Calculated properties

Hf3Te2Se4 in P31m, trigonal | r2SCAN+rVV10 | formation energy from the elements: -1.35 eV atom⁻¹